WS2, doped with 10^20.7 cm⁻³ Ta, grown at 1100 °C with anion share 0.65 | VASP (PBEsol) (remark: in holes, at the solubility limit) | log10 of the doping limit in cm⁻³ 20.97
H4N2Zn [I-42d] | DFT (r2SCAN) | ρ_calc 2.42 g/cm^3 | cohesive energy Ec 3.26 eV/atom [experiment: H4N2Zn (phase not stated): density 2.13 g/cm³ (298 K, amorphous powder)]
B2CTh [R-3m] | r2SCAN+rVV10 | ρ_calc 8.94 g/cm^3 | energy relative to the most stable decomposition products -8 meV/atom | cohesive energy Ec 7.27 eV/atom | N(EF) 0.17 per eV per atom
TiReCoSi [F-43m] | DFT (r2SCAN) | ρ_calc 10.45 g/cm^3 | cohesive energy Ec 5.89 eV/atom
Pt/Co3/Rh1/Cu1/Ag1 multilayer under −1.5% strain | spin-polarised PBEsol | work function 4.61 eV | ideal work of separation of the cap layer 5.15 J/m2
As2CuMg2 [P3m1], (0001)-oriented surface | DFT (r2SCAN) | surface energy per unit area 0.66 J/m2
neutral VV center in 3C-SiC with three back Sn atoms under (+0.4, −2, −2)% strain | Our DFT code (PBE, 216 sites) | D 1072 MHz | E (ZFS) 9.17 MHz | Fermi contact hyperfine coupling a of ¹³C at C1 88.2 MHz | dipolar coupling constant b for ¹³C on site C1 18.8 MHz
Ir2KP2 [I4/mmm] | r2SCAN+rVV10 | theoretical energy band gap 0.00 eV
SnSe:Na (N_Na = 10^18 cm⁻³, T_growth = 340 °C, anion share = 1) | HSE (33% exact exchange) defect energies in mass action (remark: in holes, at the solubility limit) | log10 of the doping limit in cm⁻³ 18.98
Au2CsSn2 [I4/mmm], (001)-oriented surface | DFT (r2SCAN) | surface energy per unit area 0.12 J/m2
uranyl bromide (UO2Br2) [Cmce] | r2SCAN+rVV10 | ρ_calc 5.22 g/cm^3 | energy relative to the most stable decomposition products 119 meV/atom | cohesive energy Ec 5.18 eV/atom
iron orthoniobate (FeNbO4) [C2/m] | r2SCAN+U | ΔHf -2.47 eV/atom